First-principles data

With LAK on r²SCAN geometries, we obtain for SiGe (space group F-43m) doped with 3.7×10²⁰ cm⁻³ In occupying 1.56% of the Si sublattice (chemically ordered alloy, periodic neutral impurities, r2SCAN lattice of the undoped host, spin-orbit coupling neglected) (remark: the same calculation in HSE06 missed its lab check) a computed doping-induced band gap change between the host-like band edges of -0.106 eV.
With r2SCAN, we obtain for crystalline InGaZnO<sub>4</sub> (R3m) at a substitutional Ta doping level of 1.4×10²¹/cm³ (Ga-site fraction 11.1%) (crystalline, Ga and Zn in distinct layers, ordered neutral dopants, lattice constants fixed at pristine r2SCAN values, SOC neglected) (remark: the same calculation in HSE06 missed its lab check) a computed doping-induced band gap change between the host-like band edges of 0.075 eV.